compound & case & functional & surface energy [J/m²] \\
\hline
layered perovskite KLaTiO$_4$ & (100) facet, 7.6 Å film & PBEsol & 0.84 \\